With DFT (r2SCAN), we obtain for a Sb-on-Al substitution in NbAl3 [I4/mmm] (the lowest of the inequivalent sites, rich limits set by the pure elements or spontaneous vacancies, ignoring other compounds) (remark: not checked against measurements) a solution energy (Nb-rich, Sb from bulk Sb) of 0.62 eV and a solution energy (Al-rich, Sb from bulk Sb) of 1.26 eV.

Calculations on a Re-on-Si substitution in NiSi2 [Fm-3m] with PBEsol on r²SCAN geometries (remark: not checked against measurements) yield a solution energy (against bulk Re and bulk Si) of 1.49 eV.

With PBEsol on r²SCAN geometries, we obtain for Mo_i in amorphous ZrO2 (charge +1, Fermi level at mid-gap, mean over cells' lowest sites) (remark: not checked against measurements; a learned potential made the glass; charge or spin leaves the guest in some cells) a solution energy (against bulk Mo) of 2.02 eV and a solution energy (against a free Mo atom) of -5.09 eV.

Calculations on a single Co impurity atom in low-density glassy SiO2 (charge -1, Fermi level at mid-gap, mean over cells' lowest sites) with DFT (r2SCAN) (remark: not checked against measurements; the glass is a bond-switching model) yield a solution energy (against bulk Co) of 5.21 eV and a solution energy (against a free Co atom) of 0.59 eV.

Calculations on a Ge-on-Ta substitution in TaN [P-6m2] with RPBE on r²SCAN geometries (remark: not checked against measurements) yield a solution energy (against bulk Ge and bulk Ta) of 4.20 eV.

With r²SCAN on r²SCAN+rVV10 geometries, we obtain for one Kr atom in a-Al2SiO5 (at one cell's lowest site, centred 2.55 Å from the nearest atom of the undisturbed glass, closest contact Kr to O 2.76 Å) (remark: not checked against measurements; a learned potential made the glass; bonds of the glass change; counted from a lower form of the glass) a solution energy (from the free gas, negative if bound) of 1.57 eV.

Calculations on F at a vacancy trap on the N sublattice of VN [P-6m2] (F next to 6 V and 8 N, including the vacancy's formation, F taken from HF with release of H2, removed N referred to the pure element) with DFT (r2SCAN) (remark: not checked against measurements) yield a solution energy (without zero-point energy) of 2.97 eV and a solution energy (with zero-point energy) of 2.93 eV.

Calculations on Be_i in amorphous Ta40W35Si25 (relaxed from the largest voids, mean over sites) with DFT (r2SCAN) (remark: not checked against measurements; a learned potential made the glass; the glass settled further at some sites) yield a solution energy (against bulk Be) of -0.14 eV.

With RPBE on r²SCAN geometries, we obtain for a Re-on-Rh substitution in RhSi [Pnma] (rich limits set by the pure elements or spontaneous vacancies, ignoring other compounds) (remark: not checked against measurements) a solution energy (Rh-rich, Re from bulk Re) of 1.58 eV and a solution energy (Si-rich, Re from bulk Re) of 0.00 eV.

With DFT (r2SCAN), we obtain for interstitial N in Ni2Al3 [P-3m1] (most stable site, N next to 4 Al, host Ni displaced off the lattice sites, N taken from NH3 with release of H2) (remark: not checked against measurements; the lowest interstitial has a host atom off its site, which may take a high barrier to reach; in the undisturbed crystal it would dissolve less, bind to vacancies more strongly and perhaps move faster) a solution energy (without zero-point energy) of 1.65 eV and a solution energy (with zero-point energy) of 1.22 eV.

With PBEsol on r²SCAN geometries, we obtain for Cd in an interstitial position in V2AlC [P6_3/mmc] (remark: not checked against measurements; it pushes an atom of Al off its site) a solution energy (against bulk Cd) of 4.63 eV.

With DFT (r2SCAN), we obtain for Sb on Si's site in NiSi [Pnma] (remark: not checked against measurements) a solution energy (against bulk Sb and bulk Si) of 1.70 eV.

With DFT (r2SCAN), we obtain for a Ge-on-Si substitution in NbSi2 [P6_222] (rich limits set by the pure elements or spontaneous vacancies, ignoring other compounds) (remark: not checked against measurements) a solution energy (Nb-rich, Ge from bulk Ge) of -0.39 eV and a solution energy (Si-rich, Ge from bulk Ge) of 0.42 eV.

With PBEsol on r²SCAN geometries, we obtain for K on W's site in WSi2 [I4/mmm] (remark: not checked against measurements; may not be converged with the cell's size) a solution energy (against bulk K and bulk W) of 7.70 eV.

With PBE0-D3(BJ) on r²SCAN+rVV10 geometries, we obtain for one N2 molecule in amorphous silicon nitride with excess silicon and 13 at.% incorporated H (SiN:H, simulated as Si52N56H16) (at one cell's lowest site, centred 2.09 Å from the nearest atom of the undisturbed glass, closest contact N to H 2.23 Å) (remark: not checked against measurements; the glass is a bond-switching model; for the intact gas, which may also react with the glass) a solution energy (from the free gas, negative if bound) of 0.20 eV.

Calculations on Ni_i in amorphous LaAlO3 (charge +1, Fermi level at mid-gap, mean over cells' lowest sites) with DFT (r2SCAN) (remark: not checked against measurements; a learned potential made the glass) yield a solution energy (against bulk Ni) of 1.16 eV and a solution energy (against a free Ni atom) of -3.43 eV.